{"compound": "Ta₂Pt₂GaAl", "space_group": "#63", "method": "HSE06 hybrid DFT", "D_calc [g/cm^3]": 15.13, "E_compound − E_competing phases [meV/atom]": 133}
{"compound": "ZnAl2SnAs4", "space_group": "I-4", "method": "r2SCAN meta-GGA", "D_calc [g/cm^3]": 4.65, "E_compound − E_competing phases [meV/atom]": 5, "atomisation energy per atom [eV/atom]": 3.36}